{"compound": "V2N", "space_group": "P-31m", "system": "H trapped at a vacancy of V, H next to 5 V and 2 N", "method": "RPBE on rescaled r2SCAN geometries", "remark": "not checked against measurements", "binding energy of interstitial hydrogen to the vacancy excluding ZPE (positive for attraction) [eV]": 0.17, "energy released when the vacancy captures an interstitial H atom (positive if exothermic, with r²SCAN zero-point correction) [eV]": 0.16}
{"compound": "Ti2CN", "space_group": "I41/amd, No. 141", "system": "H bound to the N vacancy, H next to 6 Ti", "method": "RPBE on rescaled r2SCAN geometries", "remark": "not checked against measurements", "binding energy of interstitial hydrogen to the vacancy excluding ZPE (positive for attraction) [eV]": 2.01, "energy released when the vacancy captures an interstitial H atom (positive if exothermic, with r²SCAN zero-point correction) [eV]": 2.17}
{"compound": "PtAl2", "space_group": "Fm-3m, No. 225", "system": "H bound to the Al vacancy, H next to 1 Pt and 1 Al", "method": "r2SCAN", "remark": "not checked against measurements", "binding energy of interstitial hydrogen to the vacancy excluding ZPE (positive for attraction) [eV]": 0.60, "interstitial H–vacancy binding energy including zero-point energy (positive = attractive) [eV]": 0.61}
{"compound": "Pd2Si", "space_group": "P-62m, No. 189", "system": "H bound to the Pd vacancy, the lowest of the inequivalent Pd sites, H next to 2 Pd", "method": "r2SCAN", "remark": "not checked against measurements", "binding energy of interstitial hydrogen to the vacancy excluding ZPE (positive for attraction) [eV]": 0.37, "interstitial H–vacancy binding energy including zero-point energy (positive = attractive) [eV]": 0.35}
{"compound": "MoC", "space_group": "P-6m2, No. 187", "system": "H bound to the Mo vacancy, H next to 1 C", "method": "r2SCAN", "remark": "not checked against measurements", "binding energy of interstitial hydrogen to the vacancy excluding ZPE (positive for attraction) [eV]": 0.93, "interstitial H–vacancy binding energy including zero-point energy (positive = attractive) [eV]": 0.95}
{"compound": "TaN", "space_group": "P-6m2, No. 187", "system": "H bound to the N vacancy, H next to 6 Ta and 2 N", "method": "PBEsol on rescaled r2SCAN geometries", "remark": "not checked against measurements", "binding energy of interstitial hydrogen to the vacancy excluding ZPE (positive for attraction) [eV]": 0.61, "energy released when the vacancy captures an interstitial H atom (positive if exothermic, with r²SCAN zero-point correction) [eV]": 0.82}
{"compound": "V2AlC", "space_group": "P63/mmc, No. 194", "system": "H bound to the C vacancy, H next to 6 V", "method": "r2SCAN+rVV10 on rescaled r2SCAN geometries", "remark": "not checked against measurements", "binding energy of interstitial hydrogen to the vacancy excluding ZPE (positive for attraction) [eV]": 1.21, "energy released when the vacancy captures an interstitial H atom (positive if exothermic, with r²SCAN zero-point correction) [eV]": 1.21}